The reaction [C8H17S]* + Hf(NMe2)4 → NMe2* + [C8H17S]Hf(NMe2)3 (Hf(NMe2)4 = tetrakis(dimethylamido)hafnium) at a full inhibitor layer of 1-octanethiol (bound by OctSH + OH* → C8H17S* + H2O; 4.2 per nm²) on OH-terminated amorphous HfO<sub>2</sub> (6.7 OH nm⁻²) (1.19 nm² supercell, gas pressure 10 Pa) was studied in transition-state theory on HSE06-D3(BJ)//r2SCAN+rVV10 (remark: not checked against measurements; a higher saddle may lie on the way; from a constrained structure, not a true saddle; one patch of a glass that a learned potential made; with estimated vibrations), where its Arrhenius activation energy at 250 °C, relative to the adsorbed state equals 2.82 eV, its log k (base 10, k in s⁻¹) for the surface reaction from the adsorbed state at 250 °C equals -19.7 and its log10 of the reaction probability at 250 °C equals -33.7.